| Compound | Symmetry | Theory | Computed maximum gap around the Fermi energy [eV] | Computed occupied-unoccupied gap [eV] |
|---|---|---|---|---|
| ordered In0.5Ga0.25Al0.25N | No. 156 | PBE+D4 | 0.458 | 0.458 |